r2SCAN+rVV10 gives IrPS (P2_13, no. 198) a mean atomic volume of 15 Å^3/atom. HSEsol predicts that Ga16Mg7CaTe16Se16 (C2, no. 5) has a mean atomic volume of 28 Å^3/atom. RPBE gives zinc-blende beryllium polonide (compare: elements) a GGA-RPBE energy gap of 1.57 eV. DFT (r2SCAN) predicts that tetragonal Nb5Ge3 has a bulk elastic modulus of 193 GPa. DFT (r2SCAN) predicts that TiNiSi-type OsNbSi (012) has a surface formation energy of 2.6 J m-2. hybrid DFT (HSE06) predicts that manganese(II) orthogermanate (Mn2GeO4) (Pnma, no. 62) has a calculated smallest valence-to-conduction band separation at the same k-point of 2.86 eV and a calculated E_g (with SOC) of 2.84 eV. the study of a defect (r2SCAN, along one configuration coordinate) gives Sb on S's site in Mg3HgS4 (P-43m) a defect emission linewidth (FWHM) at room temperature of 0.40 eV and a total Huang-Rhys (HR) factor of the defect centre of 14.3. the study of doping limits (r2SCAN+rVV10, against HSE06's band edges) predicts that Ba4InSbO8 (Cmmm) has an n-type Fermi-level pinning position below the conduction band edge of 0.50 eV and a p-type doping limit relative to the valence band maximum of 0.68 eV. DFT (r2SCAN) predicts that Sc2RuRh (Fm-3m) has a total magnetic moment per atom of 0.0 μB/atom. DFT (r2SCAN) gives La2Ni2Zn (Immm) a bulk elastic modulus of 74 GPa. vdW-DF-cx gives Ti2Pb3O7 (I4/mmm, no. 139) a formation energy per atom of -2.2 eV/atom. r2SCAN+rVV10 gives calcium monoaluminate-II a modulus of rigidity of 50 GPa and a Young's modulus of 127 GPa. optB86b-vdW gives platinum ditelluride (PtTe2) (P-3m1, no. 164) a layer exfoliation energy of 33.3 meV Å⁻². DFT (r2SCAN) gives Pt4La5 (101) (C2/m, no. 12) a vacuum work function of 3.0 eV. r2SCAN+D4 gives BiSb3Te3 (R-3m, no. 166) a modulus of rigidity of 19 GPa and a Young's modulus of 48 GPa. DFT (r2SCAN) predicts that Fe3ReZr2 (R-3m, no. 166) has a mean E_vac for a set of vacancies of 2.86 eV.